formula & symmetry & system & method & remark & result \\
\hline
titanium mononitride & Fm$\bar{3}$m & freestanding 1.06-nm-thick (100)-oriented thin film, 5 atomic planes, ordered array of 5.6 N adatoms per nm² on the upper surface & RPBE on rescaled r²SCAN geometries & - & density of states at the Fermi level (per atom of the conductor) 0.409 states/(eV atom) \\
amorphous Ga$_2$O$_3$ (a-Ga$_2$O$_3$) & - & O atom (bonded to 3 Ga; 3.29 Å from the defect) at an O vacancy (charge +2; the missing O was bonded to 3 Ga; nearest metals Ga at 2.0 Å, Ga at 2.2 Å, Ga at 2.6 Å, Ga at 3.1 Å and Ga at 3.4 Å) & LAK on r²SCAN geometries & such values missed their lab check; a learned potential made the glass & quadrupole coupling C_Q of ¹⁷O 4.54 MHz \\